Calculated properties

r2SCAN predicts that Mg<sub>2</sub>ZnO<sub>3</sub> (P-3m1, trigonal) has a formation enthalpy of -2.49 eV atom⁻¹.
r2SCAN gives NaBaMn<sub>4</sub>As<sub>4</sub> (P4/mmm, tetragonal) a formation enthalpy of -0.77 eV atom⁻¹.
r2SCAN predicts that Nb<sub>2</sub>Mo (I4/mmm, tetragonal) has a formation enthalpy of -0.10 eV atom⁻¹.
r2SCAN predicts that MnFe<sub>4</sub>SiB<sub>2</sub> (C2/m, monoclinic) has a formation enthalpy of -0.30 eV atom⁻¹.
r2SCAN+U predicts that KY<sub>7</sub>Mo<sub>8</sub>F<sub>48</sub> (P-1, triclinic) has a formation enthalpy of -3.47 eV atom⁻¹.
r2SCAN+rVV10 gives YCrB4 (Pbam) a formation enthalpy of -0.72 eV atom⁻¹.
r2SCAN predicts that Zr<sub>4</sub>C<sub>3</sub> (C2/m, monoclinic) has a formation enthalpy of -0.92 eV atom⁻¹.
r2SCAN gives Ca3CoRhO6 (R-3c) a formation enthalpy of -2.27 eV atom⁻¹.
r2SCAN gives La<sub>2</sub>Pd<sub>5</sub>Cu<sub>5</sub> (Cmmm, orthorhombic) a formation enthalpy of -0.49 eV atom⁻¹.
r2SCAN+rVV10 predicts that TiNbRu<sub>2</sub> (Fm-3m, cubic) has a formation enthalpy of -0.53 eV atom⁻¹.
r2SCAN predicts that YMg<sub>4</sub>Pd (Pmma, orthorhombic) has a formation enthalpy of -0.34 eV atom⁻¹.
r2SCAN gives TiFeNi<sub>6</sub> (P4/mmm, tetragonal) a formation enthalpy of -0.26 eV atom⁻¹.